Simulation summary

Calculations on the (010) surface of Ba3Au4Cu2 in C2/m (9.2 Å film) with HISS yield a calculated VBM–CBM gap of 0.00 eV.
With DFT-PBEsol, we obtain for VWGe4(110) in C2/m, #12 (9.1 Å film) a calculated VBM–CBM gap of 0.00 eV.
Calculations on the (110) surface of Mg2STe in I-42d (10.7 Å film) with DFT-PBEsol yield a calculated VBM–CBM gap of 2.51 eV.
Calculations on RhGaO4(100) in I41md, #109 (9.5 Å film) with DFT-r2SCAN yield a calculated VBM–CBM gap of 0.00 eV.
With DFT-r2SCAN, we obtain for the (0001) surface of Rh3Pt in P63/mmc (4.4 Å film) a calculated VBM–CBM gap of 0.00 eV.
Calculations on the (100) surface of CeOsSi3 in I4mm (6.2 Å film) with DFT-HSE06 yield a calculated VBM–CBM gap of 0.00 eV.
In experiments on In0.5Al0.5N (alloy, wurtzite, P63mc), the optical gap is 2.56 eV (film, sputtered on sapphire, degenerate n-type 10^20-10^21 cm-3, Burstein-Moss shifted). Calculations on ordered In0.5Al0.5N(010) in Pna21, #33 (10.0 Å film) with HSEsol yield a calculated VBM–CBM gap of 2.41 eV.
Calculations on Hf2Nb3MoN6 in Amm2, #38 with r2SCAN+SOC yield a calculated VBM–CBM gap of 0.00 eV.
Calculations on Rb2Cd2OSe2 in P-1, #2 with PBEsol0 yield a calculated VBM–CBM gap of 2.91 eV.
Calculations on HfCoSi in P4/nmm, #129 with PBEsol+DMFT yield a calculated VBM–CBM gap of 0.00 eV.
With DFT-r2SCAN, we obtain for Sc6Ge2N in Fm-3m, #225 a calculated VBM–CBM gap of 0.00 eV.
Calculations on the (10-10) surface of Ni2AuIn in P6mm (10.2 Å film) with HSEsol yield a calculated VBM–CBM gap of 0.00 eV.
With DFT-PBEsol, we obtain for SrMgAg(100) in P4/nmm, #129 (11.3 Å film) a calculated VBM–CBM gap of 0.00 eV.
Calculations on Sc2Zn3Al(10-10) in P63/mmc, #194 (9.1 Å film) with DFT-HSE06 yield a calculated VBM–CBM gap of 0.00 eV.
With HISS, we obtain for Nb2CN(11-20) in P3m1, #156 (6.2 Å film) a calculated VBM–CBM gap of 0.00 eV.
With HISS, we obtain for TlCrVI6(11-20) in P312, #149 (10.6 Å film) a calculated VBM–CBM gap of 1.26 eV.
With PBEsol+DMFT, we obtain for NiAlPb in F-43m, #216 a calculated VBM–CBM gap of 0.00 eV.
With DFT-PBEsol, we obtain for CdHg6SeTe4S2 in Cm, #8 a calculated VBM–CBM gap of 0.00 eV.
With GW (G0W0@PBE), we obtain for AuSnInSe3 in Cmcm a calculated VBM–CBM gap of 0.71 eV.
With SCAN+rVV10, we obtain for SnHg3Se4 in Pmn21 a calculated VBM–CBM gap of 0.73 eV.
Calculations on a (10-11) film of IrRh2In4 (about 8 Å thick (on the ordered crystal's own axes)) with PBEsol+DMFT yield a calculated VBM–CBM gap of 0.00 eV.
With HISS, we obtain for ordered In0.4Al0.6P0.8Sb0.2(010) in Cm, #8 (4.1 Å film) a calculated VBM–CBM gap of 2.85 eV.
With N12, we obtain for CoCrP2(001) in P21/m, #11 (11.6 Å film) a calculated VBM–CBM gap of 0.00 eV.
Calculations on MnFe3Co(010) in Cm, #8 (7.9 Å film) with DFT-HSE06 yield a calculated VBM–CBM gap of 0.00 eV.